We ran r²SCAN+rVV10 on monoclinic MnGeS4 (C2/m) and found that its volume is 19.0 Å³ per atom.
When trigonal ordered Hg0.5Zn0.5S0.75Te0.25 (P3m1) is calculated with GGA-PBEsol (remark: without LO-TO splitting), the highest zone-center phonon frequency is 317 cm⁻¹.
When the (100) surface of La3Ir (Pnma) (3.7 Å film) is calculated with HSE06 (remark: doubtful: it includes the strain energy of another functional's geometry), the surface energy is 1.00 J/m².
We ran r²SCAN on neutral V_Y in orthorhombic LaYNiCu (Amm2) (supercell of 24 atoms) and found that its mean outward shift of the defect site's first shell of neighbours is 0.177 Å and its largest shift of a host atom is 0.350 Å.
We ran r²SCAN on S substituting for O (4-fold site) in CaIrO3 (Cmcm) (1 in 18) and found that its lattice constant a is 3.181 Å, its lattice constant b is 9.916 Å, its lattice constant c is 7.442 Å, its mean distance from the doped site to its 2 nearest neighbours is 2.126 Å and its change in volume per atom is 4.261 %.
We ran GGA-PBEsol on monoclinic Cs2Mg2KTlTe4 (Cm) (remark: doubtful) and found that its mean electron effective mass is 0.40 electron masses.
When Ga_Ge in A15 Cr3Ge (25% Ga substitution) is calculated with BEEF-vdW, the density of states within about 0.4 eV of the Fermi level is 0.786 states/eV per atom.
When Hg_Cd in stannite Cu2CdSnTe4 (1 out of 4) is calculated with r²SCAN, the lattice constant a is 6.259 Å, the lattice constant c is 12.36 Å, the mean distance from the doped site to its 4 nearest neighbours is 2.848 Å and the change in volume per atom is 0.009 %.
We ran vdW-DF on a (100)-oriented surface of tetragonal AgAl (P4/mmm) (film thickness 10.0 Å) and found that its work function is 4.06 eV.
When a (0001)-oriented surface of hexagonal Eu (P6_3/mmc) (film thickness 12.2 Å) is calculated with GGA-PBEsol, the spin polarisation near the Fermi level is 45.17 % and the largest spin moment on one atom is 7.292 μB.
We ran MACE-MPA-0 (machine-learned potential) on tetragonal ordered KTa0.5Nb0.5O3 (I4mm) and found that its volume is 13.4 Å³ per atom.
We ran HSE06 on the (110) surface of RhBi4 (P4/nbm) (19.9 Å film) (remark: doubtful) and found that its density of states within about 0.2 eV of the Fermi level is 0.404 states/eV per atom.
When the (010) surface of Mg2Si (Pnma) (4.2 Å film) is calculated with LDA, the work function is 3.42 eV.
We ran GGA-PBEsol on the (110) surface of CaInBr3 (Cmcm) (8.0 Å film) and found that its surface energy is 0.24 J/m².
When Ga_Pt in tetragonal Cs2PtCl4 (P4/mmm) (1 out of 4) is calculated with r²SCAN+D3(BJ)-ATM, the net spin moment of the cell is 1 μB and the largest spin moment on one atom is 0.318 μB.
We ran r²SCAN on Fe_Cr in cubic MoCr4Pt (F-43m) (1 out of 16) (remark: doubtful) and found that its substitution energy is 0.09 eV.
When Pd_Ta in monoclinic Zn3Ta2O8 (C2/c) (1 out of 4) is calculated with LDA, the net spin moment of the cell is 1 μB and the largest spin moment on one atom is 0.320 μB.
When a (001) film of Lu2ZrO5 (roughly 11 angstroms thick, using the ordered phase's crystallographic axes) is calculated with r²SCAN, the electron affinity is 1.09 eV.
When neutral Nb_Al (site 2 of 2) in orthorhombic Nb12Al3Sn (Pmmm) (32-atom host supercell, chemical potentials taken from the elemental phases) is calculated with r²SCAN, the formation energy is 0.29 eV.
When Si_Ga in MAX-phase V2GaC (1 out of 8) is calculated with HISS, the density of states within about 0.4 eV of the Fermi level is 0.404 states/eV per atom.
We ran GGA-PBEsol on a (10-10) film of GdPdSb (slab thickness of about 8 Å) and found that its computed band gap is 0.00 eV.
We ran r²SCAN on In substituting for Cu in La2CuO4 (Cmce) (1 in 4) and found that its lattice constant a is 5.488 Å, its lattice constant b is 12.92 Å, its lattice constant c is 5.705 Å, its mean distance from the doped site to its 4 nearest neighbours is 2.082 Å and its change in volume per atom is 6.174 %.
When a (10-10)-oriented surface of rhombohedral KN3 (R-3m) (film thickness 10.7 Å) is calculated with HSE06, the mean distance to the nearest neighbour is 1.555 Å, the distance between the film's outermost nuclei is 9.896 Å and the shortest distance between two atoms is 1.158 Å.
We ran GGA-PBEsol on neutral V_As (9-fold site) in hexagonal ScRh6As4 (P-6m2) (supercell of 33 atoms) (remark: doubtful: the average over energy may be far from the value at the Fermi level itself, and can even change the other way) and found that its density of states within about 0.4 eV of the Fermi level is 0.522 states/eV per atom.